- Ir(111)-(2×2) with 0.25 ML of O in fcc sites, C atom (bonded to O and Co; one of 2 alike) of intact adsorbed Co(CO)3(NO), coverage 0.98 per nm²: RPBE ΔSCF on r²SCAN+rVV10 geometries (remark: not checked against measurements; partly dissociated, with a bond stretched by over 18%; at best metastable, as a reacted form is lower) C 1s BE shift (adsorbate-free surface WF added, ref. C bound to O and Co in Co(CO)<sub>3</sub>(NO) gas) -2.17 eV
- ZnS (space group F-43m), Mg on Zn's site at the perfect screw dislocation, Burgers vector 1/2⟨110⟩, line along ⟨110⟩, core structure: shuffle set, in the middle of a six-membered ring, one defect per 15.2 Å of line: HSE06 on r²SCAN geometries (remark: the same calculation in r2SCAN missed its lab check in Si) dislocation binding energy of the defect with charge 0, positive if attractive 0.31 eV
- iridium grain-boundary diffusion along the CSL Σ5 (310)[001] symmetric tilt boundary in face-centred cubic rhodium: RPBE (remark: the same calculation in r2SCAN missed its lab check) activation energy Q for diffusion parallel to [001], incl. any defect formation 1.36 eV
- single Ta atom adsorbed on Au(111) at a biaxial strain of −3%: r²SCAN+rVV10 (remark: this method missed its lab check on metal adatoms; functionals disagree on its spin; one such structure, met by chance) adsorption energy relative to the gas-phase atom after incorporation into or restructuring of the surface -7.583 eV
- bare (100)-oriented silicon surface with asymmetric dimers in a primitive (2×2) pattern, reacted Ta(NtBu)(NEt2)3 (split into C12H29N3Ta (on Si) and C4H10N (on Si)), coverage 0.42 per nm²: r²SCAN on r²SCAN+rVV10 geometries (remark: other products may be lower) change in the vacuum energy level from the adsorbate-free to the adsorbate-covered surface -1.34 eV
- SiCl<sub>4</sub>/C54-TiSi<sub>2</sub>(111) (Si termination, Cl precoverage 10.3 nm⁻²), 1.36 nm² cell: optB88-vdW//rev-vdW-DF2 (remark: the same calculation in rev-vdW-DF2 missed its lab check on clean surfaces; the surface itself rearranges; the layer rearranges into a lower form than its reference; an adsorbed state may be short-lived; the layer has a lower arrangement that the search missed; may include a further rebuilding of the surface) energy of adsorption (negative = exothermic) -0.57 eV, change in adsorption energy relative to the clean surface (positive = weaker binding) -0.08 eV
- Ta/N co-doped BaZrO<sub>3</sub> perovskite (1 Ta replacing Zr and 1 N replacing O per 8 f.u.), lowest arrangement found, stress-free, space group P4, pseudocubic axes a ≤ b ≤ c: DFT (PBEsol) (remark: not checked against measurements) a-axis length 4.157 Å, unit-cell dimension b 4.157 Å, unit cell parameter c 4.192 Å, formula unit volume V<sub>fu</sub> 72.44 Å3, mean angle subtended at a shared anion by adjacent octahedral cations 173.6 °
- non-crystalline In-Zn oxide of metal composition In:Zn = 2:1, O atom (bonded to 1 In and 3 Zn at 1.99 to 2.14 Å), defect-free, quenched sample 4: HSE06 on r²SCAN geometries (remark: such values missed their lab check; a learned potential made the glass) nuclear quadrupole coupling constant C_Q of ¹⁷O 5.70 MHz
- SiH<sub>2</sub>I<sub>2</sub> + SiF<sub>2</sub> → SiHF<sub>2</sub>SiHI<sub>2</sub> (insertion, gas phase): ωB97X-D3(BJ) Hirshfeld charge on the less positive Si at the reaction site in the product 0.16 e, Hirshfeld charge on the more positive Si at the reaction site in the product 0.40 e
- perovskite CaTiO3 with 1 K for Ca and 1 Nb for Ti in 8 formula units, one quasi-random cell, stress-free, space group P1: r²SCAN+rVV10 (remark: not checked against measurements) mean Nb–X distance (X = bonded atom) 1.975 Å, shortest Nb–ligand distance 1.942 Å, effective coordination number of Nb 6, maximum atomic displacement of Nb relative to its ideal position 0.07 Å, maximum atomic displacement of O relative to its ideal position 0.49 Å
- alpha-Al<sub>2</sub>O<sub>3</sub> (space group R-3c), Y<sub>Al</sub>-v<sub>O</sub> associate, net spin 0 μB at charge 0 and 1 μB at charge -1: DFT (r2SCAN) (remark: such energies were too low in their lab check) vertical defect-to-conduction-band transition energy, initial charge -1 2.31 eV, vertical PL energy, valence band hole captured by the defect at q = -1 4.84 eV
- Ge(100)-(2×1):Cl with one Cl per dimer Ge atom, one impact of a neutral 25 eV Ar atom, incident along the normal, on a line that passes 0.90 Å from Cl 2.0 Å above the top and 0.65 Å from Ge at the top, slab at 0 K, depths below the host's highest atom, negative above it: r²SCAN molecular dynamics (remark: one trajectory, not a mean) E<sub>k</sub>(slab) after 1.2 fs 0.00 eV, E<sub>k</sub>(slab) after 7.1 fs 0.00 eV, E<sub>k</sub>(slab) after 13 fs 0.01 eV, E<sub>k</sub>(slab) after 19.3 fs 0.40 eV, E<sub>k</sub>(slab) after 25.1 fs 3.70 eV, E<sub>k</sub>(slab) after 26.9 fs 5.62 eV